ωB97X-D3(BJ) predicts that gaseous SiH(NsBu2) (name: (di-sec-butylamido)hydridosilicon) has a Hirshfeld charge on the Si atom of 0.12 e, a Hirshfeld charge on the lone H on the central Si of -0.11 e and a Hirshfeld charge on the di-sec-butylamido ligand of -0.01 e.

ωB97X-D3(BJ) predicts that gaseous SiCp⁺ (singlet, cation of: (cyclopentadienyl)silicon) has a Hirshfeld charge on the Si atom of 0.47 e and a Hirshfeld charge on the cyclopentadienyl ligand of 0.54 e.

ωB97X-D3(BJ) gives gaseous SiMe2(vinyl) (name: dimethyl(vinyl)silicon) a Hirshfeld charge on the Si atom of 0.28 e, a Hirshfeld charge on each methyl ligand of -0.08 e, a Hirshfeld charge on the vinyl ligand of -0.11 e, a Hirshfeld spin population on the Si atom of 0.71, a Hirshfeld spin population on each methyl ligand of 0.07 and a Hirshfeld spin population on the vinyl ligand of 0.14.

ωB97X-D3(BJ) predicts that gaseous Si(OMe)2(OEt) (name: ethoxodimethoxosilicon) has a Hirshfeld charge on the Si atom of 0.40 e, a Hirshfeld charge on each methoxo ligand of -0.13 e, a Hirshfeld charge on the ethoxo ligand of -0.13 e, a Hirshfeld spin population on the Si atom of 0.70, a Hirshfeld spin population on each methoxo ligand of 0.1 and a Hirshfeld spin population on the ethoxo ligand of 0.10.

ωB97X-D3(BJ) gives gaseous SiF3(NH3)⁻ (singlet, in loosely held pieces, anion of: amminetrifluorosilicon) a Hirshfeld charge on the Si atom of -0.03 e and a Hirshfeld charge on each F atom of -0.30 e.

ωB97X-D3(BJ) gives gaseous SiF(SH)⁺ (doublet, cation of: fluoro(sulfanyl)silicon) a Hirshfeld charge on the Si atom of 0.78 e, a Hirshfeld charge on the F atom of -0.09 e, a Hirshfeld charge on the sulfanyl ligand of 0.31 e, a Hirshfeld spin population on the Si atom of 0.69, a Hirshfeld spin population on the F atom of 0.07 and a Hirshfeld spin population on the sulfanyl ligand of 0.24.

ωB97X-D3(BJ) gives gaseous SiF(NMe2)⁺ (doublet, cation of: (dimethylamido)fluorosilicon) a Hirshfeld charge on the Si atom of 0.81 e, a Hirshfeld charge on the F atom of -0.10 e, a Hirshfeld charge on the dimethylamido ligand of 0.29 e, a Hirshfeld spin population on the Si atom of 0.80, a Hirshfeld spin population on the F atom of 0.08 and a Hirshfeld spin population on the dimethylamido ligand of 0.12.

ωB97X-D3(BJ) gives gaseous Si(OH)(OEt) (name: ethoxo(hydroxo)silicon) a Hirshfeld charge on the Si atom of 0.28 e, a Hirshfeld charge on the hydroxo ligand of -0.14 e and a Hirshfeld charge on the ethoxo ligand of -0.14 e.

ωB97X-D3(BJ) gives gaseous SiEt3Cl (name: chlorotriethylsilane) a Hirshfeld charge on the Si atom of 0.37 e, a Hirshfeld charge on each ethyl ligand of -0.07 e and a Hirshfeld charge on the Cl atom of -0.17 e.

ωB97X-D3(BJ) gives gaseous Si(OH)(OEt)⁺ (doublet, cation of: ethoxo(hydroxo)silicon) a Hirshfeld charge on the Si atom of 0.81 e, a Hirshfeld charge on the hydroxo ligand of 0.04 e, a Hirshfeld charge on the ethoxo ligand of 0.15 e, a Hirshfeld spin population on the Si atom of 0.71, a Hirshfeld spin population on the hydroxo ligand of 0.13 and a Hirshfeld spin population on the ethoxo ligand of 0.16.

ωB97X-D3(BJ) predicts that gaseous SiF(NCO)⁻ (doublet, anion of: fluoro(isocyanato)silicon) has a Hirshfeld charge on the Si atom of -0.22 e, a Hirshfeld charge on the F atom of -0.30 e, a Hirshfeld charge on the isocyanato ligand of -0.48 e, a Hirshfeld spin population on the Si atom of 0.81, a Hirshfeld spin population on the F atom of 0.06 and a Hirshfeld spin population on the isocyanato ligand of 0.12.

ωB97X-D3(BJ) predicts that gaseous SiCl2Br⁻ (singlet, anion of: bromodichlorosilyl radical) has a Hirshfeld charge on the Si atom of -0.04 e, a Hirshfeld charge on each Cl atom of -0.31 e and a Hirshfeld charge on the Br atom of -0.34 e.